DFT results

Calculations on the (110) Zr₅Os₃C surface (space group P4/mmm) with r2SCAN yield an E_vac − EF of 4.19 eV.
With r2SCAN+rVV10, we obtain for the (231) surface of Ni4Pd (space group I4/m) an E_vac − EF of 4.65 eV.
With r2SCAN, we obtain for the (001) Hf₂Ti₂C₃ surface (space group C2/m) an E_vac − EF of 3.34 eV.
Calculations on the (201) V₆InSn surface (space group Pm3̄) with r2SCAN yield an E_vac − EF of 4.12 eV.
With r2SCAN, we obtain for the (105) LaFe₂Ge₂ surface (space group I4/mmm) an E_vac − EF of 3.51 eV.
Calculations on the (102) surface of TiVN2 (space group Pmmn) with r2SCAN yield an E_vac − EF of 2.98 eV.
Calculations on the (110) Mn₂NbSn surface (space group Fm3̄m) with r2SCAN yield an E_vac − EF of 4.39 eV.
Calculations on the (011̄2) PdGaAl surface (space group R3̄m) with r2SCAN yield an E_vac − EF of 4.20 eV.